Compound, Functional, Hole barrier from AlAs into Ge [eV], Calculated band gap of AlAs [eV], Calculated band gap of Ge [eV], experimental value
"AlAs/Ge heterostructure, pseudomorphic on GaAs(110)", HSE06 + spin-orbit coupling, -1.26, 1.97, 0.711, "the interface of Ge with AlAs: valence band offset 0.93 eV (Ge's edge is the higher, 300 K)"